Ni3AgAu2In6 [R-3] by r²SCAN -> density of states within about 0.4 eV of the Fermi level 0.440 states/eV per atom